AgAsSe(010) slab (No. 62) by r²SCAN -> workfunction 5.20 eV